## bixbyite In2O3 (space group Ia-3), Mo on In's site next to a vacancy of In
HSE06 results
remark: the host may rearrange around Mo_In–v_In(+3); shallow levels aren't counted
maximum stable charge: 3 e

## HZO (space group Pc, #7), La-on-Zr substitution adjacent to a Ga-on-Hf substitution, alloy with ordered site occupancy
HSE06 results
metastable (−/2−) thermodynamic transition level above the valence band edge: 1.22 eV
metastable (−/2−) thermodynamic transition level below the conduction band edge: 4.36 eV
metastable (2−/3−) thermodynamic transition level above the valence band edge: 5.55 eV
metastable (2−/3−) thermodynamic transition level below the conduction band edge: 0.04 eV

## elemental silver (space group Fm-3m, #225), Ag_i migration, path: the easiest
r²SCAN on a learned potential's paths results
migration energy: 0.03 eV

## ZnBeSi2P4 (space group I-4, #82), small electron polaron
r2SCAN results
remark: no self-trapped carrier was found
self-trapping energy EST: 0.00 eV

## m-hafnium dioxide, Hf vacancy defect adjacent to a Ti-on-Hf substitution
r2SCAN results
remark: the host may rearrange around Ti_Hf–v_Hf(-2); Ti_Hf–v_Hf can rearrange into a lower defect; the host may rearrange around v_Hf(-2)
Eb (Ti_Hf× + v_Hf′′ ⇌ (Ti_Hf-v_Hf)′′, isolated defects minus complex): 0.55 eV

## La2PbBr2 (space group P-3m1, #164)
r²SCAN+rVV10 results
E above hull: 11 meV/atom
cohesive energy Ec: 4.52 eV per atom
ρ: 6.09 g/cm³
formation energy E_f calculated with spin–orbit coupling (SOC): -1.627 eV per atom

## barium chloroplatinate (space group C2/c, #15), Cl vacancy defect, Wyck. 8f, x/a = 0.02, y/b = 0.19, z/c = 0.95
r²SCAN+rVV10 with HSE06 band edges results
unpaired electron number in the q = +1 state: 0.00
unpaired electron number in the q = 0 state: 1
unpaired electron number in the q = -1 state: 0.00

## Ti2YO5(111) slab (space group Pmmn, #59), O termination above O, O and TiO
r2SCAN results
azimuthally averaged tensile surface stress: 0.5 N/m

## ZnSrSb2(100) slab (space group Pnma, #62), half a layer of Sr termination above Sb and, on the other side, half a layer of Sr termination above 2 Sb
r²SCAN+rVV10 results
surface energy averaged over both terminations: 0.86 J/m²
azimuthally averaged mean surface stress (tensile > 0): -0.2 N/m

## Sr2Co0.75Ca0.25WO6 (space group P-1, #2), random mixed crystal
r²SCAN+U results
mean abs. μ_spin in Co spheres: 2.63 μB

## half-Heusler RuTaSb, O-on-Sb substitution
r²SCAN with HSE06 band edges results
remark: further charges may be stable
zero-phonon transition energy for electron capture by the q = 0 defect: 0.72 eV
lattice relaxation energy for electron capture by the 0 charge state: 0.06 eV
vertical emission energy for radiative electron capture by the 0 state: 0.65 eV
PL band width W(300 K) for electron capture by the 0 state: 0.14 eV

## Ba4Si2Te5Se3(100) slab (space group P1, #1), half a layer of Se termination above Ba2SiTe2, from the bulk band edges
HSE06 results
ionization energy: 5.57 eV